Computed values

compound	symmetry	system	theory	result
VSeTe	P-3m1	-	rev-vdW-DF2	N(EF) 0.211 states/eV per atom; electron spin polarization in an energy window around EF -43.72 %; largest single-site spin moment (m_max) 0.848 μB
intermetallic MnWCoNi	Fmmm	-	DFT-LDA	N(EF) 1.365 states/eV per atom
intermetallic LaAuSn	P63mc	-	GGA-PBEsol	N(EF) 0.122 states/eV per atom
PbSiGeC	R3m	-	WC	N(EF) 0.092 states/eV per atom
rock-salt molybdenum mononitride	-	-	GGA-PBEsol	N(EF) 0.835 states/eV per atom; Fermi velocity averaged over the Fermi surface 6.200 10⁵ m/s
intermetallic Pt3Cd4	C2/m	-	GGA-PBEsol	N(EF) 0.419 states/eV per atom
δ-AuSn	-	-	optB88-vdW	N(EF) 0.325 states/eV per atom; Fermi velocity averaged over the Fermi surface 11.79 10⁵ m/s
intermetallic TiMo	R-3m	-	r2SCAN meta-GGA	N(EF) 1.149 states/eV per atom; Fermi velocity averaged over the Fermi surface 4.325 10⁵ m/s
FeNbSe4	Cm	+1% biaxial strain in the (100) plane, other dimensions held	DFT-LDA	N(EF) 0.360 states/eV per atom
CoPdSi2Ge2	R-3m	-	GGA-PBEsol	N(EF) 0.258 states/eV per atom
CoBN2	P-6m2	-	WC	N(EF) 0.395 states/eV per atom; Fermi velocity averaged over the Fermi surface 5.578 10⁵ m/s
PbGe (lead germanide)	F-43m	-	GGA-PBE	N(EF) 0.148 states/eV per atom; Fermi velocity averaged over the Fermi surface 7.845 10⁵ m/s